Q: What does ωB97M-V/SMD//B3LYP-D4 give for HF attack in aqueous solution that breaks the Si–Si bond of the silicon model compound SiH$_3$-SiH$_3$ (6 additional explicit water molecules, 1 M etchant, associative mechanism) (remark: this method missed its lab check)?
A: The relative Gibbs energy of the pre-reactive complex (25 °C, separated reactants as zero) is 29.7 kJ/mol, the G(TS1) − G(separated reactants) for Si–F formation at 25 °C is 81.0 kJ/mol, the Gibbs free energy of the intermediate (adduct) relative to the separated reactants at 25 °C is 70.4 kJ/mol, the TS2 free energy relative to the sum of the isolated reactants (Si-Si breaking, transfer of 2 H, T = 25 °C) is 94.1 kJ/mol and the ΔG of the product complex vs. separated reactants (25 °C) is -61.3 kJ/mol.